ωB97M-V/C-PCM//B3LYP-D4 predicts that the aqueous cleavage of the Si-O bond of Si(C2H5)(CH3)2-OSiH3 (a cluster model of a silylated oxide or low-k film) by water (helped by H3PO4) (3 further explicit waters, etchant at 1 mol/L, direct path with no adduct) (remark: this method missed its lab check) has an overall free-energy barrier ΔG‡ (25 °C, largest climb from the reactants or any earlier minimum) of 110.7 kJ mol⁻¹ and a log10 of the reaction rate per bond in 1/s from the Eyring equation at 25 °C with 1 M etchant of -6.6. LAK with a full core hole on r²SCAN geometries gives an O atom (neighbours Ga at 1.85 Å (which has 4 O), Ga at 1.92 Å (4 O), Ga at 2.01 Å (5 O), Zn at 2.22 Å (4 O); 2.58 Å from the defect) at an O vacancy (charge +2; the missing O was bonded to 1 Ga and 3 Zn; nearest metals Ga at 2.1 Å, Zn at 2.2 Å, Zn at 2.2 Å, Zn at 2.2 Å and Ga at 3.0 Å) in gallium zinc oxide (amorphous, 1 Ga per 1 Zn) (remark: such values missed their lab check; a learned potential made the glass; includes a lasting rearrangement of the glass) an O K-edge NEXAFS onset shift referenced to the same atom without the defect of 0.12 eV and an O K-edge absorption centroid shift relative to the same atom without the defect of -0.56 eV. r²SCAN with HSE06 band edges predicts that Si at an interstitial site (Si_i) in ordered Ga0.875Al0.125As in F-43m (chemically ordered alloy, growth conditions giving the lowest formation energy, Δμ(Si) = 0 eV with respect to elemental Si) (remark: a lower state may be missing; not checked against measurements) has a formation energy in the +3 charge state with the Fermi level at the valence band maximum of 2.80 eV, a formation energy in the +2 charge state with the Fermi level at the valence band maximum of 2.60 eV, a formation energy in the +1 charge state with the Fermi level at the valence band maximum of 3.52 eV, a formation energy in the 0 charge state with the Fermi level at the valence band maximum of 4.26 eV and a defect formation enthalpy with the Fermi energy at midgap of 4.08 eV. HSE06 ΔSCF on r²SCAN geometries gives an O atom (neighbours Zn at 1.86 Å (which has 4 O), Zn at 1.93 Å (4 O), In at 2.08 Å (4 O); 2.63 Å from the defect) at an O vacancy holding one H (charge -1; as H on metal; the missing O was bonded to 1 In, 1 Ga and 1 Zn; nearest metals Ga at 1.6 Å, Zn at 1.7 Å, In at 2.5 Å, Zn at 3.2 Å and Ga at 3.2 Å) in amorphous indium gallium zinc oxide with an atomic ratio of In:Ga:Zn = 1:2:1 (remark: not checked against measurements; a learned potential made the glass; metals trap two of the electrons, and in HSE06 such forms are almost never as stable as charge +1; without the cell's charged background, about 0.2 eV higher per unit of positive charge) an O 1s chemical shift in binding energy, referenced to the average of all O sites in the defect-free film of -0.64 eV. harmonic transition-state theory on r²SCAN+rVV10//rev-vdW-DF2 gives scission of surface-bound RhCl(CO)2 into surface-bound RhCl(CO) and CO on Rh(111) predosed with Al to 11.9 atoms/nm² (slab area 1.01 × 10⁻¹⁴ cm² per cell) (remark: the same calculation in rev-vdW-DF2 missed its lab check on clean surfaces' barriers; the search may have missed a lower arrangement of the layer; the slab's lower magnetic state isn't used; may be too fast, as any rise to the separated fragments isn't counted) a base-10 logarithm of the reactive sticking coefficient at 300 °C of 0.0. optB88-vdW//rev-vdW-DF2 gives SiH3SiHSiH3_ad on the Si termination of tetragonal WSi2(112) already bearing Br adatoms at an areal density of 6.4 nm⁻² (slab area 1.24 × 10⁻¹⁴ cm² per cell) (remark: the same calculation in rev-vdW-DF2 missed its lab check on clean surfaces; the surface itself rearranges; the layer rearranges into a higher form than its reference, and a lower one may exist; the layer has a lower arrangement that the search missed) a formation energy w.r.t. SiH4(g) + H2(g) of -0.50 eV and an adsorption energy relative to that on the clean surface (positive = destabilized) of 0.66 eV. RPBE on r²SCAN geometries predicts that the recoil ejection of HfCl from the surface of rearranged form of bare monoclinic HfO2(001), then modified (added HCl: 2.8 per nm²) (whole HfCl group kicked along the outward surface normal, 5 Hf–O bonds to the surface, group's Hf atom 2.05 Å below the topmost atom, 1.06 nm² cell, 0 K) (remark: not checked against measurements) has an unrelaxed removal energy of neutral HfCl (all atoms fixed) of 17.30 eV. ωB97X-V gives the reactant complex (RC) for ReCl5 + HN(CH3)2 → Re(N(CH3)2)Cl4 + HCl (protolysis, gas phase) (triplet electronic state) a Hirshfeld charge of the first reactant fragment of -0.25 e and a sum of atomic spin populations over the first reactant of 1.99. HSE06 predicts that substitutional Ca on the Zr site (Ca_Zr) in monoclinic zirconia in P21/c (charge -1, spin 1/2, about C1 symmetry, nucleus: O with 2 Zr at 2.12 to 2.22 Å and 1 Ca at 2.28 Å, with the most spin) (remark: this charge is never the stable one) has an isotropic part of the ¹⁷O hyperfine tensor of -40.5 MHz, an axial component of the ¹⁷O hyperfine tensor, (A∥ − A_iso)/2 of -125 MHz, an electric quadrupole interaction constant eQV_zz/h of O-17 of -15.3 MHz, an EFG asymmetry (V_xx − V_yy)/V_zz of 0.12, a Voronoi spin population of the atom of 0.859 electrons and a net s-electron spin within the atom's projector augmented-wave sphere of 0.011 electrons. HSE06 on r²SCAN geometries predicts that an O atom (bonded to 1 In and 2 Ga; to 1 In and 1 Ga without the defect; 2.52 Å from the defect) at an O vacancy holding one H (charge -1; as H on metal; the missing O was bonded to 4 Ga; nearest metals Ga at 1.4 Å, Ga at 1.8 Å, Ga at 2.3 Å, Ga at 2.5 Å and Ga at 3.3 Å) in indium gallium oxide (amorphous, 1 In per 5 Ga) (remark: such values missed their lab check; a learned potential made the glass; it may ionize in a larger cell; metals trap two of the electrons, and in HSE06 such forms are almost never as stable as charge +1) has a ¹⁷O quadrupole coupling constant (C_Q) of 6.49 MHz. r²SCAN gives an In atom (bonded to 6 O; 3.50 Å from the defect) at an O vacancy holding two H (charge 0; as two H on metals; the missing O was bonded to 4 In; nearest metals In at 1.9 Å, In at 2.1 Å, In at 2.4 Å, In at 2.6 Å and In at 3.4 Å) in indium zinc oxide (amorphous, 2 In per 1 Zn) (remark: not checked against measurements; a learned potential made the glass; with the core hole its sign may differ) an initial-state ΔBE(In 1s) vs. the In mean in the defect-free film of -0.02 eV and a ΔE_B(In 1s, initial state) with respect to the same site in the defect-free cell of -0.11 eV. PBE0-D3(BJ)//ωB97X-D3(BJ) gives cleavage of the Cr(CO)4–PF3 bond in gas-phase Cr(CO)4(PF3) (remark: not checked against measurements) a BDE(0 K) of 1.63 eV.